{"compound": "Sr4AuSn", "space_group": "C2/c", "method": "r2SCAN", "states at the Fermi level [per eV per atom]": 0.70}
{"compound": "Hf3NiAu2Zn3", "space_group": "P-62m", "method": "r2SCAN", "states at the Fermi level [per eV per atom]": 0.58}
{"compound": "Hf11N12", "space_group": "P-1", "method": "r2SCAN", "states at the Fermi level [per eV per atom]": 0.22}
{"compound": "La2Ga2Se", "space_group": "R-3m", "method": "r2SCAN+rVV10", "states at the Fermi level [per eV per atom]": 0.35}
{"compound": "Mo4InGaC2", "space_group": "P-6m2", "method": "r2SCAN", "states at the Fermi level [per eV per atom]": 0.58}
{"compound": "Cr2P3O10", "space_group": "P2_1/m", "method": "r2SCAN+U", "states at the Fermi level [per eV per atom]": 0.18}
{"compound": "VCr2Ru", "space_group": "F-43m", "method": "r2SCAN", "states at the Fermi level [per eV per atom]": 0.87}
{"compound": "Y5NiSb2", "space_group": "Pnma", "method": "r2SCAN+rVV10", "states at the Fermi level [per eV per atom]": 0.53}
{"compound": "Mo2CoPt", "space_group": "Pmm2", "method": "r2SCAN", "states at the Fermi level [per eV per atom]": 0.47}
{"compound": "SrEu2SbBr3", "space_group": "P4/mmm", "method": "r2SCAN+rVV10", "states at the Fermi level [per eV per atom]": 0.016}
{"compound": "Pt9InSb2", "space_group": "P4/mmm", "method": "r2SCAN", "states at the Fermi level [per eV per atom]": 0.34}
{"compound": "TlS", "space_group": "R-3m", "method": "r2SCAN+rVV10", "states at the Fermi level [per eV per atom]": 0.066}